First-principles data

Formula, Symmetry, System, Method, Remark, Result
Ni2Al3, P-3m1, "Pt impurity, rich limits set by the pure elements or spontaneous vacancies, ignoring other compounds", PBEsol on r²SCAN geometries, the same calculation in r2SCAN missed its lab check; this route is in doubt, "equilibrium activation energy for diffusion by the Al vacancy mechanism, relative to its most stable site (Ni-rich limit) 3.20 eV; equilibrium activation energy Q for diffusion via Al vacancies in the Al-rich limit, measured from its lowest-energy site 6.82 eV"
niobium trialuminide, I4/mmm, "Pt impurity, rich limits set by the pure elements or spontaneous vacancies, ignoring other compounds", RPBE on r²SCAN geometries, the same calculation in r2SCAN missed its lab check, "equilibrium activation energy for diffusion by the Al vacancy mechanism, relative to its most stable site (Nb-rich limit) 3.72 eV; equilibrium activation energy Q for diffusion via Al vacancies in the Al-rich limit, measured from its lowest-energy site 4.95 eV"